rock-salt ZrN [Fm3̄m, cubic], +1% biaxial strain in the (001) plane by r²SCAN -> electronic DOS in a window of about ±0.2 eV centered on the Fermi energy 0.332 states/eV per atom, mean magnitude of the group velocity on the Fermi surface 10.19 10⁵ m/s, strain energy Es 4.460 meV/atom, average in-plane normal stress (+ tensile, − compressive) 5.873 GPa
LiInPI [R3m], on the lattice of LiInPBr by LDA -> conduction-band effective mass 0.39 m_0
BiSb₃S₆ [R3m, rhombohedral] by SevenNet-l3i5+D3(BJ) (machine-learned potential) -> bulk elastic modulus 46 GPa
MnPbI₄ [R3̄m, rhombohedral] by PBE+D3(BJ) -> magnetic moment 0.83 μ_B/atom
TiPbLiH₆ [P4₂/mmc, tetragonal] by rSCAN (remark: doubtful: it includes the strain energy of another functional's geometry) -> relative energy vs. F4̄3m ordering 37.61 meV/atom
NiAs-type AlAs by LAK -> electronic DOS in a window of about ±0.2 eV centered on the Fermi energy 0.123 states/eV per atom, energy difference ΔE with respect to the zincblende phase 426.0 meV/atom
W2Mo2Ge3Si5 [Pm] by PBE (remark: doubtful: the average over energy may be far from the value at the Fermi level itself, and can even change the other way) -> electronic DOS in a window of about ±0.4 eV centered on the Fermi energy 0.167 states/eV per atom
WTaSi₄ [C2/m, monoclinic], +3% uniaxial strain along [100], other dimensions held by BLYP -> electronic DOS in a window of about ±0.2 eV centered on the Fermi energy 0.256 states/eV per atom
bcc Fe, started as Fmmm by PBE (remark: doubtful) -> structural energy difference ΔE relative to the hcp phase -87.71 meV/atom
Au₂LiLa₃O₆ [C2/m, monoclinic] by revPBE -> hole effective mass (harmonic mean over directions) 1.764 m_0
KBr [Fm3̄m, cubic], on the lattice of KCl by PBE -> average distance from each atom to its closest neighbor 3.190 Å, average distance from the Br site to its 6 nearest neighbors 3.190 Å
ordered Cd₀.₅Zn₀.₅S [P3m1, trigonal], +1% biaxial strain in the (10-10) plane by MACE-MPA-0 (machine-learned potential) -> average volume per atom 23.4 Å^3/atom